Computed values

When a neutral gallium-on-lanthanum antisite defect (GaLa) in LaCu₂GaGe [I4mm] (25 atoms/cell) is calculated with r2SCAN+SOC, the electronic density of states near the Fermi level (within about 0.4 eV) is 0.365 states/eV per atom.

We ran HSE on a neutral O interstitial in AuCuSi [F-43m] (24-atom cell) and found that its electronic density of states near the Fermi level (within about 0.4 eV) is 0.274 states/eV per atom.